Simulation summary

According to mBEEF, a (110)-cut slab of Co4Ni (~8 Å thick ({210} of the parent cubic lattice), outermost Co replaced by Ru) has a net magnetization of 1.7 μB per atom.

At the DFT-LDA level, the (110) surface of Sc5CoAg4 in P4/mmm (6.9 Å film) (remark: doubtful) shows a net magnetization of 0.0 μB per atom.

According to GGA-PBEsol, a (110)-cut slab of Fe4Ir (~9 Å thick ({310} of the parent cubic lattice), outermost Fe replaced by Ru) has a net magnetization of 1.7 μB per atom.

According to WC, the (101) surface of Ni8P in I4/mmm (9.4 Å film) has a net magnetization of 0.3 μB per atom.

At the SOGGA level, Fe4Pt3Ni in P4/mmm shows a net magnetization of 1.6 μB per atom.

At the r2SCAN meta-GGA level, InFeIr2O7 in Imma (remark: not the ground state; doubtful) shows a net magnetization of 0.3 μB per atom.

According to GGA-PBEsol, the (001) surface of CoNi2 in I41/amd (20.7 Å film) has a net magnetization of 1.0 μB per atom.

At the HSE06 hybrid DFT level, Nb2Mn3Ge in P6_3/mmc shows a net magnetization of 1.5 μB per atom.

According to r2SCAN meta-GGA, PrNi2In in Pmma has a net magnetization of 0.5 μB per atom.

At the r2SCAN meta-GGA level, Cs2NaMnH6(11-20) surface in P-3m1 (slab thickness = 12.4 Å) shows a net magnetization of 0.2 μB per atom.

According to HSE06 hybrid DFT, Cs2KMoCl6 in Fm-3m has a net magnetization of 0.3 μB per atom.

At the HSE06 hybrid DFT level, FeCoPd2Mn2Ni2 in P2/m shows a net magnetization of 1.9 μB per atom.